Calculated properties

Q: What does DFT (PBEsol) give for the (111) surface of diamond strained by +2% and fully terminated with equal numbers of chlorine, fluorine and hydrogen atoms?
A: The grafting energy is 0.815 eV per site.

Task: estimate the DFT code (LDA) result for CN on the C face of 3C-SiC(111) at +2.5% strain.
Answer: grafting energy 0.649 eV per site, ionisation potential 11.3 eV and electron affinity 10.1 eV

Task: estimate the DFT (PBEsol) result for Br/CN-modified Si(111) (θ_Br = 2/3, θ_CN = 1/3).
Answer: grafting energy -0.462 eV per site

Task: estimate the DFT (PBEsol) result for Si(111) terminated with 2/3 CH3 and 1/3 I under +1.5% strain.
Answer: grafting energy -0.0346 eV per site

Task: estimate the VASP (PBE) result for (2/3 CN + 1/3 As)/3C-SiC(111) (C face, ε = −1%).
Answer: grafting energy 0.471 eV per site, ionisation potential 9.59 eV and electron affinity 8.30 eV

Task: estimate the VASP (PBE) result for ⅔ F + ⅓ Cl on Si(111) at +1% strain.
Answer: grafting energy -0.767 eV per site, ionisation potential 6.22 eV and electron affinity 5.71 eV

Q: What does DFT (PBEsol) give for ⅓ Br + ⅓ F + ⅓ N on Ge(111)?
A: The grafting energy is 0.709 eV per site.

Q: What does DFT (PBEsol) give for zinc-blende SiC(111) (Si face, θ_H = ⅔ ML, θ_As = ⅓ ML) under an applied strain of +1%?
A: The grafting energy is 0.405 eV per site.